Calculated properties

r²SCAN+rVV10 gives BaSnV2O8 in P-3m1 a theoretical VBM–CBM gap of 3.7 eV.

HISS predicts that ordered Si0.5Ge0.125Sn0.375 in Pmm2 (at p = 2 GPa) has a theoretical VBM–CBM gap of 0.6 eV.

GGA-PBEsol gives ZrRhNiCu in Pmmm a lowest Γ-point phonon frequency excluding acoustic modes (imaginary reported as negative) of 154.1 cm⁻¹.

HISS predicts that Cu2ZnGeTe4 in I-42m (-1.5% uniaxial strain along [100]) has a theoretical VBM–CBM gap of 0.8 eV.

r²SCAN predicts that Mg2CdSnS4 in R3m has a reciprocal of the direction-averaged inverse hole effective mass of 0.743 mₑ.

LDA predicts that ordered Mg0.5Cd0.5B2 in Pmmm (remark: doubtful: it includes the strain energy of another functional's geometry) has an excess enthalpy over a mechanical mixture of P6/mmm MgB2 and P6/mmm CdB2 of 1.960 meV atom⁻¹.

r²SCAN gives HfS in P63/mmc (on the lattice of TiS) an electronic DOS in a window of about ±0.2 eV centered on the Fermi energy of 0.392 states/eV per atom, a mean Fermi velocity ⟨vF⟩ of 4.689 10⁵ m/s, a polarization-averaged intraband plasma energy of 4.706 eV, an ab-plane unscreened plasma frequency of 4.687 eV, a bare c-axis plasma frequency ωp,c of 4.744 eV and a (ρλ)_avg over directions of 13.39 10⁻¹⁶ Ω m².

r²SCAN predicts that MoPt3 in Pmmn has a lowest Γ-point phonon frequency excluding acoustic modes (imaginary reported as negative) of 86.33 cm⁻¹.

GGA-PBEsol gives Hf2SnAs3 in P-4m2 (in the Hf2GeAs3 lattice) a room-temperature resistivity of 23 μΩ-cm.

AM05 predicts that Ti5TaAl2C4 in P-3m1 has an electronic DOS in a window of about ±0.4 eV centered on the Fermi energy of 0.343 states/eV per atom.

HSE06 predicts that MgZr2Al in P4/mmm (remark: without LO-TO splitting) has a highest-frequency Γ mode without LO–TO splitting of 295 cm⁻¹.

optB86b-vdW gives BeZn4SSe4 in R3m (remark: doubtful: it includes the strain energy of another functional's geometry) an E_form of -0.7 eV per atom.